First-principles data

At the ωB97M-V//ωB97X-D3(BJ) level, gaseous CF3CFCF (remark: not checked against measurements) shows an adiabatic ionization energy (the cation is rearranged) of 7.30 eV.
At the LAK on r2SCAN geometries level, an O atom (bonded to 2 Ga and 2 Zn; 3.75 Å from the defect) at interstitial H (charge -1; as a hydroxyl; nearest metals In at 2.6 Å, In at 2.7 Å, In at 2.8 Å, In at 2.8 Å and Zn at 3.1 Å) in amorphous phase of In-Ga-Zn-O with 4:2:3 cation stoichiometry (remark: such values missed their lab check; a learned potential made the glass; it may ionize in a larger cell; metals trap two of the electrons, and in HSE06 such forms are almost never as stable as charge +1; includes a lasting rearrangement of the glass) shows a quadrupole coupling C_Q of ¹⁷O of -2.31 MHz.
According to r2SCAN, interstitial H near the interface of pseudomorphic Si0.5Ge0.5 on Si(001) (7.4 Å into the Si0.5Ge0.5 from interface 1, bonded to 1 Ge + 1 Si at charge +1, bonded to 1 Si at charge -1) (remark: one site in one model; the same calculation in HSE06 missed its lab check) has a transition level above valence band of Si0.5Ge0.5 (+1/-1) of 0.03 eV.
According to r2SCAN+rVV10, a substrate-free ZrO₂ film with a thickness of 6 cation layers, cut parallel to the (100) plane of the polar Pca21 crystal (polar axis c, in-plane lattice relaxed, with areas as cut, bare) (remark: not checked against measurements) has an energy of the crystal that it was cut from relative to the bulk monoclinic (P21/c) phase of 34.8 meV per cation.
At the PBEsol level, Ru on Si's site in a stack of amorphous SiO2 between Ru(0001) electrodes with 1.1 more O per nm² (2.1 Å from the electrode's outer plane at interface 1, at a site bonded to 4 O, 10.5×10¹³ per cm²) (remark: one site in one model; includes another atom's leaving its site) shows a number of Bader electrons that the electrode gains from the defect of -0.84 and a Bader charge of the Ru atom of 0.79 e.
At the rev-vdW-DF2//r2SCAN+rVV10 level, (cyclopentadienyl)tris(dimethylamido)hafnium adsorbed on a full inhibitor layer of C6H6 (bound by C6H6 → C6H5* + ½ H2; 2.7 per nm²) on bare W(110) (1.48 nm² cell) (remark: not checked against measurements) shows a molecular adsorption energy (negative if bound) of -0.79 eV.
At the r2SCAN level, an O atom (bonded to 1 In and 2 Ga; 2.85 Å from the defect) at interstitial H (charge +1; as a hydroxyl; nearest metals Ga at 2.4 Å, Ga at 2.7 Å, In at 2.8 Å, Ga at 3.1 Å and Ga at 3.4 Å) in amorphous In-Ga-Zn oxide (In:Ga:Zn = 3:2:1) (remark: not checked against measurements; a learned potential made the glass; without the cell's charged background, about 0.2 eV higher per unit of positive charge; with the core hole its sign may differ) shows an initial-state O 1s binding-energy shift (relative to its element's mean in the defect-free film) of 0.41 eV and an initial-state O 1s binding-energy shift (relative to the same atom without the defect) of 0.20 eV.
According to r2SCAN, Heusler LiAg₂In (remark: not checked against measurements) has a Fermi surface area summed over both spins of 32.1 Å⁻², a mean Fermi velocity of 13.5 ×10⁵ m/s and a density of states at the Fermi level of 0.268 states/(eV atom).
According to HSE06, oxygen vacancy with incorporated sulfur near the interface of amorphous SiO₂ on amorphous InGaZnO₄, model 2 (3.2 Å into the amorphous InGaZnO4 from interface 1) (remark: one site in one model; shallow levels aren't counted) has a stable charge across the gap of amorphous InGaZnO4 of 0.00 e.
According to r2SCAN+rVV10, Sn(NMe2)4 adsorbed on Si(100)-(2×1), with one OH and one H on each dimer, and every OH on the same side of the row (coverage 0.85 per nm², intact) (remark: at best metastable, as a reacted form is lower in r2SCAN+rVV10) has a net Bader charge on the adsorbate of 0.14 e and a vacuum level shift on adsorption of -0.77 eV.
According to r2SCAN+rVV10, a full inhibitor layer of hexafluoroacetylacetone (enol) (bound by Hhfac + OH* → C5HO2F6* + H2O) on amorphous SiO₂ surface bearing 4.1 OH groups per nm² (1.45 nm² cell, 2.8 molecules per nm²) (remark: one patch of a glass that a learned potential made; the full layer is unfavourable at 200 °C and 100 Pa; the slab has a lower form; this layer may not form) has a highest occupied level of the slab (relative to vacuum) of -7.28 eV and a lowest unoccupied level of the slab (relative to vacuum) of -4.30 eV.
At the r2SCAN+rVV10 level, Hf₀.₅Zr₀.₅O₂:Gd (Pca2₁, 6.25% cation-site substitution, 1.56% of O sites vacant for charge balance) ((001) film at +3% biaxial strain, one quasi-random Hf15Zr15Gd2O63 cell) shows a volume per cation site of 35.42 Å³, a mean polar displacement of the anions from their fluorite sites of 0.232 Å and a mean in-plane stress (positive if tensile) of 10.7 GPa.
At the ωB97M-V/SMD//B3LYP-D4 level, F⁻-induced Ge–O bond scission in the GeO₂ model cluster GeF₃-OGe(OH)₃ in water (3 further explicit waters, etchant at 1 mol/L, associative path) (remark: this method missed its lab check; no saddle was found, so a constrained structure stands in for it) shows an electronic energy of the first transition state relative to the separated reactants (Ge-F forms) of -61.2 kJ/mol.
According to transition-state theory on rev-vdW-DF2//r2SCAN+rVV10, diethyl disulfide adsorbed on amorphous HfO₂ surface bearing 6.7 OH groups per nm² (1.19 nm² cell, gas at 10 Pa) (remark: not checked against measurements; one patch of a glass that a learned potential made) has a log10 of the equilibrium fractional coverage by the intact molecule, ignoring reactions (250 °C) of -3.6.
At the ωB97M-V//ωB97X-D3(BJ) level, electron-impact ion-pair formation from gas-phase CClI₂ giving CClI⁺ and I⁻ (remark: not checked against measurements) shows a thermochemical threshold energy at 0 K of 7.38 eV.
At the LDA level, Hf₀.₅Zr₀.₅O₂ with molybdenum on 12.5% of its cation sites and charge-compensating vacancies on 6.25% of its cation sites, in the polar orthorhombic Pca2_1 phase (stress-free, one quasi-random Zr14Hf12Mo4O64 cell) (remark: not checked against measurements) shows a lattice constant a of 5.228 Å, a lattice constant b of 4.952 Å and a lattice constant c of 5.002 Å.
At the rev-vdW-DF2//r2SCAN+rVV10 level, the reaction N-H* + TiCl4 → N-TiCl3* + HCl (first ligand exchange) on AlN(10-10) with NH₂ on every surface Al and H on every surface N, one per atom (0.93 nm² cell) (remark: not checked against measurements; other bonds change too) shows a reaction energy (from the separated reactants to the separated products) of -0.44 eV, a reaction energy (from the separated reactants to the adsorbed products, before desorption) of -1.93 eV and a desorption energy of the gaseous product of 1.49 eV.
At the rev-vdW-DF2 level, cyclo[CCCCH(O)CHCH]* on Mo(321) shows a net Bader charge on the adsorbate of -2.59 e, a work function change on adsorption (one adsorbate per 1.11 nm²) of -0.26 eV and a highest harmonic wavenumber of the adsorbate of 3033 cm-1.
According to CCSD(T)//ωB97X-D3(BJ), dissociative ionization of gas-phase TeCl₄ by electron impact to give TeCl₃⁺ + Cl + 2e⁻ (remark: not checked against measurements) has a thermochemical threshold energy at 0 K of 10.22 eV.
At the r2SCAN (VASP) level, In on Ga's site at the coherent twin boundary on (111) in GaP (gallium(III) phosphide) (F-43m) (a rotation twin, charge 0) shows a Bader charge of In (on the site nearest the fault plane) of 0.9 e, a shortest In-P distance (on the site nearest the fault plane) of 2.505 Å, a displacement of In off its site (on the site nearest the fault plane) of 0.01 Å, a Bader charge of In (far from the fault) of 0.9 e, a shortest In-P distance (far from the fault) of 2.503 Å and a displacement of In off its site (far from the fault) of 0.00 Å.
At the r2SCAN level, the F_{O} defect in α-aluminum oxide (charge -1) (remark: such values missed their lab check, which had only other elements) shows an initial-state Al 2p binding-energy shift from the perfect crystal (one atom 4.6 Å from the defect's centre) of -0.50 eV.
According to ωB97M-V without VV10//ωB97X-D3(BJ), gaseous MoO2H (name: hydridodioxomolybdenum) (remark: not checked against measurements) has a mean static electronic polarizability of 7.05 Å³.
At the LAK on r2SCAN geometries level, an In atom (neighbours O at 2.15, 2.19, 2.20, 2.21, 2.21 and 2.29 Å; nearest metal Zn at 2.98 Å; 5.6 Å from the defect) at an O vacancy (charge +1; the missing O was bonded to 2 In and 1 Zn; nearest metals In at 2.0 Å, Zn at 2.1 Å, In at 2.3 Å, In at 3.1 Å and Zn at 3.8 Å) in non-crystalline In-Zn oxide of metal composition In:Zn = 1:1 (remark: not checked against measurements; a learned potential made the glass; it may ionize in a larger cell; the isotropic part lacks core polarization; this form is never the stable one in HSE06) shows an isotropic ¹¹⁵In hyperfine coupling of 51.7 MHz, a principal ¹¹⁵In hyperfine value (smallest in size) of 50.1 MHz, a principal ¹¹⁵In hyperfine value (middle in size) of 50.3 MHz and a principal ¹¹⁵In hyperfine value (largest in size) of 54.7 MHz.
At the RPBE//rev-vdW-DF2 level, splitting of CF₃C(O)₂CHC(O)O* into co-products CF₃C(O)O* and CHC(O)O* on the (111) face of copper (remark: not checked against measurements) shows a reaction energy (each species adsorbed separately) of -1.03 eV.